First-principles data

When Sr$_4$Mg$_3$Rh$_2$ [#12] is calculated with DFT-r2SCAN, the ħω_p (intraband, unscreened) is 3.05 eV, the minimum unscreened ħω_p over polarizations is 2.49 eV, the lowest volume plasmon energy E$_p$ is 7.14 eV, the localized surface plasmon resonance quality factor −ε$_1$/ε$_2$ at 633 nm is 0.52, the solar absorptance at zero transmittance is 41 % and the VLT (10 nm film) is 43 %.
We ran DFT-r2SCAN on La4N3F [Cmmm] and found that its ħω_p (intraband, unscreened) is 4.27 eV, its minimum unscreened ħω_p over polarizations is 3.94 eV, its lowest volume plasmon energy E$_p$ is 1.87 eV, its optical transparency window width ΔE above the plasmon is 0.07 eV, its solar absorptance at zero transmittance is 51 % and its VLT (10 nm film) is 81 %.
We ran DFT-r2SCAN on Sr2Au3 [R-3m] and found that its ħω_p (intraband, unscreened) is 3.86 eV, its lowest volume plasmon energy E$_p$ is 7.88 eV, its localized surface plasmon resonance quality factor −ε$_1$/ε$_2$ at 633 nm is 1.1, its solar absorptance at zero transmittance is 41 %, its VLT (10 nm film) is 57 % and its spectral width of the indefinite-permittivity range is 0.00 eV.
We ran DFT-r2SCAN on Sc$_6$Sb$_3$AsSe$_2$ [#12] and found that its ħω_p (intraband, unscreened) is 3.76 eV, its minimum unscreened ħω_p over polarizations is 3.64 eV, its lowest volume plasmon energy E$_p$ is 16.88 eV, its solar absorptance at zero transmittance is 59 %, its VLT (10 nm film) is 39 % and its spectral width of the indefinite-permittivity range is 0.00 eV.
We ran DFT-r2SCAN on Ba$_4$ONF$_2$ [#10] and found that its ħω_p (intraband, unscreened) is 3.38 eV, its lowest volume plasmon energy E$_p$ is 1.57 eV, its optical transparency window width ΔE above the plasmon is 0.80 eV, its solar absorptance at zero transmittance is 66 %, its VLT (10 nm film) is 90 % and its spectral width of the indefinite-permittivity range is 0.00 eV.
We ran r2SCAN+rVV10 on K$_3$CeSn$_2$Se$_6$ [#12] and found that its ħω_p (intraband, unscreened) is 1.45 eV, its minimum unscreened ħω_p over polarizations is 0.14 eV, its lowest volume plasmon energy E$_p$ is 0.51 eV, its optical transparency window width ΔE above the plasmon is 0.00 eV, its solar absorptance at zero transmittance is 74 % and its VLT (10 nm film) is 68 %.
We ran DFT-r2SCAN on Sr$_4$Zn$_2$Ga [#166] and found that its ħω_p (intraband, unscreened) is 2.87 eV, its minimum unscreened ħω_p over polarizations is 2.58 eV, its lowest volume plasmon energy E$_p$ is 9.58 eV, its localized surface plasmon resonance quality factor −ε$_1$/ε$_2$ at 633 nm is 0.79, its solar absorptance at zero transmittance is 34 % and its VLT (10 nm film) is 43 %.
When CaPd$_6$Ag$_5$ [#71] is calculated with DFT-r2SCAN, the ħω_p (intraband, unscreened) is 4.86 eV, the minimum unscreened ħω_p over polarizations is 4.67 eV, the localized surface plasmon resonance quality factor −ε$_1$/ε$_2$ at 633 nm is 0.16, the solar absorptance at zero transmittance is 39 %, the VLT (10 nm film) is 30 % and the spectral width of the indefinite-permittivity range is 0.00 eV.
We ran DFT-r2SCAN on WCoRuIr [Pmmm] and found that its ħω_p (intraband, unscreened) is 4.37 eV, its minimum unscreened ħω_p over polarizations is 3.35 eV, its localized surface plasmon resonance quality factor −ε$_1$/ε$_2$ at 633 nm is 0.06, its solar absorptance at zero transmittance is 32 %, its VLT (10 nm film) is 8 % and its spectral width of the indefinite-permittivity range is 0.00 eV.
We ran DFT-r2SCAN on Gd$_2$Pt [#62] and found that its ħω_p (intraband, unscreened) is 2.78 eV, its minimum unscreened ħω_p over polarizations is 2.29 eV, its lowest volume plasmon energy E$_p$ is 12.64 eV, its localized surface plasmon resonance quality factor −ε$_1$/ε$_2$ at 633 nm is 0.14, its solar absorptance at zero transmittance is 48 % and its VLT (10 nm film) is 35 %.
We ran DFT-r2SCAN on SrPdSn2Si [I4mm] and found that its ħω_p (intraband, unscreened) is 4.43 eV, its minimum unscreened ħω_p over polarizations is 3.98 eV, its lowest volume plasmon energy E$_p$ is 12.76 eV, its solar absorptance at zero transmittance is 41 %, its VLT (10 nm film) is 20 % and its spectral width of the indefinite-permittivity range is 0.00 eV.
When Ba$_2$Sr [#71] is calculated with DFT-r2SCAN, the ħω_p (intraband, unscreened) is 2.05 eV, the minimum unscreened ħω_p over polarizations is 1.86 eV, the lowest volume plasmon energy E$_p$ is 6.93 eV, the localized surface plasmon resonance quality factor −ε$_1$/ε$_2$ at 633 nm is 0.67, the solar absorptance at zero transmittance is 44 % and the VLT (10 nm film) is 53 %.